First-principles data

r2SCAN meta-GGA predicts that BaSrMo2O6 (P4/mmm) (remark: doubtful: it includes the strain energy of another functional's geometry) has an E_f of -2.65 eV/atom. DFT (PBEsol) gives FePdNiPt (P4/mmm) (2 + 2 superlattice) an E_f of -0.09 eV/atom.